{"formula": "tetragonal intermetallic Fe7Pd", "sg": "I4/mmm", "xc": "DFT-r2SCAN", "density of states within about 0.2 eV of the Fermi level [states/eV per atom]": 0.423, "spin polarisation near the Fermi level [%]": -39.33, "shear modulus (Hill average) [GPa]": 71.92, "Young's modulus (Hill average) [GPa]": 190.5, "elastic constant C11 [GPa]": 284.4, "elastic constant C12 [GPa]": 101.4}
{"formula": "trigonal potassium magnesium cobalt hydride (K2MgCoH6)", "sg": "P-3m1", "xc": "GAM", "density of states within about 0.2 eV of the Fermi level [states/eV per atom]": 0.334}